First-principles data

La2O3(110) [Ia-3]/BaS(100) [Fm-3m]; r²SCAN+rVV10 with HSE06 band edges; valence band offset of La2O3 with respect to BaS -0.92 eV; conduction band offset of La2O3 with respect to BaS 0.93 eV
Li on SiGe(001); r2SCAN; specific interface energy γ_i -0.95 J/m2
CuGaSe2(110) [I-42d]/ZnSnP2(110) [I-42d]; r²SCAN+rVV10 with dielectric-dependent hybrid r²SCAN band edges (remark: not checked against measurements); valence band offset of CuGaSe2 with respect to ZnSnP2 0.13 eV; conduction band offset of CuGaSe2 with respect to ZnSnP2 -0.34 eV
amorphous Sr0.9Hf0.1O1.1 on Si; dielectric-dependent PBE0 (remark: a learned potential made the glass; this method failed its lab check); calculated energy gap of the insulator 4.348 eV
Fm-3m ZrO2(110) on Fm-3m Mg2Ge(110); r²SCAN+rVV10; interface separation energy 1.61 J/m2; shortest distance across the interface 1.92 Å; interface dipole Δ -1.69 eV
PrH2(111) [Fm-3m]/YRh2(111) [Fd-3m]; r²SCAN+rVV10; interface separation energy 2.07 J/m2; shortest distance across the interface 1.69 Å; work function difference (PrH2 minus YRh2) -0.58 eV
ZrN(100) [Fm-3m] contact to SnSe2(0001) [P-3m1]; r²SCAN+rVV10 with HSE06 band edges (remark: this method failed a lab check: a barrier's change between two metals on one substrate); electron Schottky barrier 0.13 eV; hole Schottky barrier 1.14 eV
Si(111) with a La5Si3 overlayer, with Te segregation; r²SCAN with HSE06 band edges (remark: this method failed its lab check); electron Schottky barrier 0.39 eV; hole Schottky barrier 0.72 eV
6H-SiC(000-1) with a PtTe2 overlayer; r²SCAN with HSE06 band edges (remark: this method failed its lab check); electron Schottky barrier 1.44 eV; hole Schottky barrier 1.47 eV
LaMg(111) [Pm-3m]/SrZnO2(001) [Pnma]; r²SCAN+rVV10; shortest distance across the interface 1.91 Å; interface dipole Δ 0.24 eV
ZrN(100) [Fm-3m] contact to SiC2N4(100) [Pn-3m]; r²SCAN+rVV10 with HSE06 band edges (remark: this method failed a lab check: a barrier's change between two metals on one substrate); electron Schottky barrier 3.60 eV; hole Schottky barrier 1.96 eV
CdMo on amorphous HfO2; r2SCAN (remark: a learned potential made the glass; this method failed a lab check: effective work function on HfO₂); EWF 3.817 eV
P63/mmc Pt2B(10-10) on I-42d CuGaSe2(103); r²SCAN+rVV10; shortest distance across the interface 2.01 Å; interface dipole Δ 0.38 eV
Co(0001) [P63/mmc]/MgO(100) [Fm-3m]; r²SCAN+rVV10; shortest distance across the interface 2.30 Å; interface dipole Δ 1.90 eV
Er3Si5(11-21)/Si(001) contact with Sb dopant atoms on interfacial Si sites, 1.69×10¹⁴ atoms/cm²; r2SCAN (remark: a nearly equal site gives another shift; a lone dopant may differ; an idealized interface; this method failed its lab check); Schottky barrier height for electrons 0.21 eV; valence-band Schottky barrier 0.57 eV
F-43m NbRuSb(110) on Fd-3m La2Hf2O7(110); r²SCAN+rVV10; interface separation energy 1.08 J/m2; shortest distance across the interface 1.95 Å; interface dipole Δ 1.36 eV
AgMg(110) on V2C(111) (ζ-Fe2N structure); r²SCAN+rVV10; work of interfacial separation per unit area 2.38 J/m2; min(W_sep, 2γ_metal) 2.18 J/m2; contact angle (CA) 0 degrees; interfacial distance 1.63 Å
SrSi on Si(001), with segregated Sc; r²SCAN with HSE06 band edges (remark: this method failed its lab check); electron Schottky barrier 0.30 eV; hole Schottky barrier 0.82 eV
Zn2PN3(100) [Cmc21]/SrSb2O6(10-11) [P-31m]; r²SCAN+rVV10 with HSE06 band edges; valence band offset of Zn2PN3 with respect to SrSb2O6 2.64 eV; conduction band offset of Zn2PN3 with respect to SrSb2O6 1.99 eV
Cl_i at the CoSi2(001)/Si0.5Ge0.5(001) interface, 1.62×10¹⁴ atoms/cm²; r2SCAN (remark: a lone dopant may differ; an idealized interface; this method failed its lab check); Schottky barrier height change for electrons relative to the clean interface -0.05 eV
amorphous Ga2Mg2O5 deposited on GaN; dielectric-dependent PBE0 (remark: a learned potential made the glass); calculated energy gap of the insulator 5.154 eV
ScAl3N4(010) [Cm] [wurtzite (11-20)]/Ag2SO4(001) [Fddd]; r²SCAN+rVV10; interface separation energy 1.60 J/m2; shortest distance across the interface 1.92 Å; interface dipole Δ -0.44 eV
GaN(000-1) with a TiAl overlayer; r2SCAN; specific interface energy γ_i -0.64 J/m2
MgS/ZnSe0.875Te0.125 interface, (001) orientation, at the in-plane lattice constant of GaAs; HSE06 with spin–orbit coupling; conduction band offset of ZnSe0.875Te0.125 with respect to MgS -0.546 eV; valence band offset of MgS with respect to ZnSe0.875Te0.125 -1.917 eV; calculated band gap E_g of MgS 4.534 eV; calculated band gap E_g of ZnSe0.875Te0.125 2.072 eV
SrF2(110) [Fm-3m]/single-layer MoSe2; r²SCAN+rVV10 (remark: this method missed its lab check); bulk static dielectric constant of the film material along the film normal 6.49; bulk high-frequency dielectric constant of the film material along the film normal 2.18
P4132 Mo3Al2C(100) on I4/mcm Fe2B(001); r²SCAN+rVV10; interface separation energy 4.43 J/m2; shortest distance across the interface 1.57 Å; work function difference (Mo3Al2C minus Fe2B) -1.13 eV
F-43m CdSe(110) on P-4m2 CdZnTe2(100) [zincblende (110)], fit 2; r²SCAN+rVV10 with dielectric-dependent hybrid r²SCAN band edges (remark: not checked against measurements); valence band offset of CdSe with respect to CdZnTe2 -0.94 eV; conduction band offset of CdSe with respect to CdZnTe2 -0.99 eV
amorphous HfO2/Bi3Hf interface; r2SCAN (remark: a learned potential made the glass); work function of the separated electrode 3.909 eV; unrelaxed W_sep 1.182 J/m2
V2C(110) [Pbcn] contact to Te(10-10) [P3121]; r²SCAN+rVV10 with HSE06 band edges (remark: this method failed a lab check: a barrier's change between two metals on one substrate); electron Schottky barrier 0.36 eV; hole Schottky barrier 0.05 eV
AlGaN2(0001) with a Hf overlayer; r2SCAN; specific interface energy γ_i -3.27 J/m2
amorphous Zn0.7Zr0.3O0.79N0.34 deposited on GaN; dielectric-dependent PBE0 (remark: a learned potential made the glass); calculated energy gap of the insulator 3.132 eV
YSi2(001) [I41/amd]/LiCl(100) [Fm-3m]; r²SCAN+rVV10 (remark: this method failed a lab check: work of separation); interface separation energy 0.22 J/m2